Calculated properties

Na2O4SiZn (Pc)
functional: r2SCAN
remark: signs depend on the cell's orientation
piezoelectric strain coefficient (d31): 0.4 pC/N
piezoelectric strain coefficient (d32): -0.4 pC/N
piezoelectric strain coefficient (d33): 0.1 pC/N
piezoelectric strain coefficient (d35): 6.7 pC/N

AuIn5Te8 (C2)
functional: r²SCAN+rVV10 and r²SCAN
remark: signs depend on the cell's orientation
piezoelectric strain coefficient (d34): 7.6 pC/N
piezoelectric strain coefficient (d36): -1.0 pC/N

B6F2O11Sr3 (P2_1)
functional: r2SCAN
remark: signs depend on the cell's orientation
piezoelectric strain coefficient (d14): 2.9 pC/N
piezoelectric strain coefficient (d16): -4.1 pC/N
piezoelectric strain coefficient (d21): 1.8 pC/N
piezoelectric strain coefficient (d22): 0.4 pC/N
piezoelectric strain coefficient (d23): -3.4 pC/N
piezoelectric strain coefficient (d25): -0.1 pC/N

F3MoO (Cm)
functional: r²SCAN+U+rVV10 and HSE06
remark: signs depend on the cell's orientation
piezoelectric strain coefficient (d11): 8.4 pC/N
piezoelectric strain coefficient (d12): -8.1 pC/N
piezoelectric strain coefficient (d13): 9.9 pC/N
piezoelectric strain coefficient (d15): -17.8 pC/N
piezoelectric strain coefficient (d24): 0.2 pC/N
piezoelectric strain coefficient (d26): -3.6 pC/N

MnFe3Te4 (Cm)
functional: r²SCAN+U and HSE06
remark: signs depend on the cell's orientation
piezoelectric strain coefficient (d11): -0.7 pC/N
piezoelectric strain coefficient (d12): 0.2 pC/N
piezoelectric strain coefficient (d13): 0.7 pC/N
piezoelectric strain coefficient (d15): 4.7 pC/N
piezoelectric strain coefficient (d24): -3.4 pC/N
piezoelectric strain coefficient (d26): 3.8 pC/N

O5Sc2Zn2 (R3m)
functional: r2SCAN
remark: signs depend on the cell's orientation
piezoelectric strain coefficient (d15): -0.5 pC/N
piezoelectric strain coefficient (d22): 0.3 pC/N
piezoelectric strain coefficient (d31): -0.4 pC/N
piezoelectric strain coefficient (d33): 0.9 pC/N

TiV7O12 (P1)
functional: r²SCAN+U and HSE06
remark: signs depend on the cell's orientation
piezoelectric strain coefficient (d21): -1.1 pC/N
piezoelectric strain coefficient (d22): -1.9 pC/N
piezoelectric strain coefficient (d23): 1.3 pC/N
piezoelectric strain coefficient (d24): -0.6 pC/N
piezoelectric strain coefficient (d25): 13.4 pC/N
piezoelectric strain coefficient (d26): 6.7 pC/N

Na2Al2Si3O10·2H2O (Fdd2)
functional: r2SCAN
remark: signs depend on the cell's orientation
piezoelectric strain coefficient (d15): 9.4 pC/N
piezoelectric strain coefficient (d24): -4.5 pC/N
piezoelectric strain coefficient (d31): 3.7 pC/N
piezoelectric strain coefficient (d32): -3.1 pC/N
piezoelectric strain coefficient (d33): -0.4 pC/N

Ge3O8Si (P3_221)
functional: r2SCAN
remark: signs depend on the cell's orientation
piezoelectric strain coefficient (d11): -5.0 pC/N
piezoelectric strain coefficient (d14): 3.0 pC/N

CaFNSr (R3m)
functional: r2SCAN
remark: signs depend on the cell's orientation
piezoelectric strain coefficient (d15): -20.3 pC/N
piezoelectric strain coefficient (d22): 5.2 pC/N
piezoelectric strain coefficient (d31): -2.6 pC/N
piezoelectric strain coefficient (d33): 1.2 pC/N

H7N2O5PV (P2_1)
functional: r²SCAN+U+rVV10 and HSE06
remark: signs depend on the cell's orientation
piezoelectric strain coefficient (d34): -6.4 pC/N
piezoelectric strain coefficient (d36): 2.8 pC/N

MgMoN4Zn2 (I-42m)
functional: r2SCAN
remark: signs depend on the cell's orientation
piezoelectric strain coefficient (d14): -2.8 pC/N
piezoelectric strain coefficient (d36): -6.4 pC/N

O6TeZn3 (R3)
functional: r2SCAN
remark: signs depend on the cell's orientation
piezoelectric strain coefficient (d11): 3.4 pC/N
piezoelectric strain coefficient (d14): -2.4 pC/N
piezoelectric strain coefficient (d15): 3.8 pC/N
piezoelectric strain coefficient (d22): 1.9 pC/N
piezoelectric strain coefficient (d31): -0.5 pC/N
piezoelectric strain coefficient (d33): 4.0 pC/N

Cu4FeGe2S7 (C2)
functional: r²SCAN and PBEsol+U
remark: signs depend on the cell's orientation
piezoelectric strain coefficient (d14): -0.7 pC/N
piezoelectric strain coefficient (d16): 0.8 pC/N
piezoelectric strain coefficient (d21): 0.0 pC/N
piezoelectric strain coefficient (d22): -0.1 pC/N
piezoelectric strain coefficient (d23): 0.5 pC/N
piezoelectric strain coefficient (d25): 0.1 pC/N

CuAu-ordered InAlAs2 (P-4m2)
functional: r²SCAN+rVV10 and r²SCAN
remark: signs depend on the cell's orientation
piezoelectric strain coefficient (d15): 0.8 pC/N
piezoelectric strain coefficient (d31): 0.3 pC/N

CdMgTe2 (Pmc2_1)
functional: r²SCAN+rVV10 and r²SCAN
remark: signs depend on the cell's orientation
piezoelectric strain coefficient (d15): 9.0 pC/N
piezoelectric strain coefficient (d24): 9.3 pC/N
piezoelectric strain coefficient (d31): 2.7 pC/N
piezoelectric strain coefficient (d32): 2.6 pC/N
piezoelectric strain coefficient (d33): -4.8 pC/N